Simulation summary

Within hybrid DFT (HSE06), pyrochlore-type In₂Si₂O₇ (+5.4% shear strain between [001] and [110]) is found to have an average nearest-neighbour interatomic distance of 1.845 angstrom, a d_min(In–first shell) of 2.024 angstrom and a longest In–neighbour distance in the first coordination sphere of 2.052 angstrom. NaLiRaSnS₄ (I4̄) was studied in PET-MAD-S 1.6 (machine-learned potential), where its bulk modulus K equals 34 GPa. Within DFT (r2SCAN), Ru₃Al₂Co₇ (P3m1) is found to have an average volume per atom of 12.0 A^3/atom. VTl₂F₄ (I4/mmm) (-1% biaxial strain in the (110) plane) was studied in DFT (r2SCAN), where its N(E) within ~0.2 eV of E_F equals 0.153 states/eV per atom, its spin polarization near E_F equals 83.24 %, its maximum local spin moment equals 2.646 μ_B, its E_strain equals 0.955 meV/atom and its mean biaxial stress (tension positive) equals -0.696 GPa.